## Cl-terminated α-cristobalite SiO₂(101) (4.9 Cl/nm²), surface Cl atom (bonded to Si; level with the surface's top heavy atom; one of 4 alike)
r2SCAN on r2SCAN+rVV10 geometries results
ground-state QTAIM charge of Cl: -0.75 e
atoms-in-molecules (AIM) charge on Cl with the core vacancy present and its charge counted: 0.06 e

## clean α-Al₂O₃(0001) slab, Cl atom (bonded to Ta, and to Al of the surface; one of 3 alike) of intact adsorbed TaCl5, coverage 0.73 per nm²
r2SCAN on r2SCAN+rVV10 geometries results
ground-state QTAIM charge of Cl: -0.68 e
atoms-in-molecules (AIM) charge on Cl with the core vacancy present and its charge counted: 0.01 e
Bader electron gain ΔN of the adsorbate in response to core ionization (overestimates the transferred charge): 0.20
spread of initial-state Cl 2p3/2 binding-energy shifts over like sites (maximum minus minimum): 0.26 eV

## Si(100)-(2×1), with one Cl on each dimer atom, surface Cl atom (bonded to Hf of the adsorbate; 2.6 Å above the adsorbate-free surface's top heavy atom) beside reacted HfCp2Me2 (split into C11H13ClHf (with Cl from the slab, with no bond to the surface) and CH3 (on Si)), coverage 0.85 per nm²
r2SCAN on r2SCAN+rVV10 geometries results
remark: other products may be lower
ground-state QTAIM charge of Cl: -0.67 e
atoms-in-molecules (AIM) charge on Cl with the core vacancy present and its charge counted: 0.05 e

## Mo(110) surface with a 1/2 ML (2×1) oxygen overlayer in threefold sites, Cl atom (bonded to 3 Mo of the surface) of reacted MoOCl4 (split into Cl3MoO (on Mo and O) and Cl (on Mo)), coverage 0.89 per nm²
r2SCAN on r2SCAN+rVV10 geometries results
remark: other products may be lower
ground-state QTAIM charge of Cl: -0.53 e
atoms-in-molecules (AIM) charge on Cl with the core vacancy present and its charge counted: -0.02 e
Bader electron gain ΔN of the adsorbate in response to core ionization (overestimates the transferred charge): 0.58